We ran r2SCAN on a single interstitial Ag atom in a-Ta39Al14N47 (seeded in the largest open-volume sites and relaxed, site-averaged) (remark: a learned potential made the glass) and found that its electrons lost by Ag at the lowest-barrier hop's transition state (Bader analysis) is -0.10 e, its Bader volume of Ag at the transition state of the easiest hop is 18.3 Å^3, its atomic magnetic moment of Ag at the saddle of the minimum-barrier hop is 0 μ_B and its nearest-neighbour distance of Ag at the saddle point of the lowest-barrier hop is 2.28 angstrom.
We ran r2SCAN on Ag at the Zn position paired with Mg at the Zn position in wurtzite zinc oxide [P63mc] (charge -1, atom: Ag with 4 O at 2.28 to 2.30 Å, part of the defect) and found that its ground-state partial charge on silver from Bader analysis is 0.54 e.
When Ag migration by the vacancy mechanism in RhAl [Pm-3m] (on Rh's site, paired with a vacancy of Rh) is calculated with r2SCAN, the Bader charge of Ag in the lowest-energy configuration is -1.06 e, the μ(Ag) in the lowest-energy state is 0 μ_B, the ΔV_rel (ground state) is 0.8 Å^3, the closest Ag-Al contact in the lowest-energy structure is 2.64 angstrom and the closest Ag-Rh contact in the lowest-energy structure is 2.96 angstrom.
We ran r2SCAN on Ag migration by the vacancy mechanism in NbN [P-6m2] (on Nb's site, paired with a vacancy of Nb) and found that its Bader charge of Ag in the lowest-energy configuration is 0.37 e, its μ(Ag) in the lowest-energy state is 0 μ_B, its ΔV_rel (ground state) is -2.7 Å^3, its closest Ag-N contact in the lowest-energy structure is 2.34 angstrom and its closest Ag-Nb contact in the lowest-energy structure is 2.82 angstrom.
We ran r2SCAN on a single interstitial Ag atom in a-HfSiO4 (q = +1, average of the lowest-energy sites of the cells) (remark: a learned potential made the glass) and found that its electrons lost by Ag according to Bader charge analysis is 0.73 e and its M_tot is 0.0 μ_B.
We ran r2SCAN on (100) cleavage through a layer of substitutional Ag on Cu sites in Cu (copper) [Fm-3m] (3.92 Ag atoms/nm² (1 per 4 primitive surface cells), charge-neutral supercell, cleaved between atomic layers 1.79 Å apart, Ag on the relaxed cleavage surface) and found that its QTAIM atomic charge q(Ag) is -0.09 e, its minimum Ag-Cu distance is 2.552 angstrom and its height of silver relative to the outermost substrate atom is 0.34 angstrom.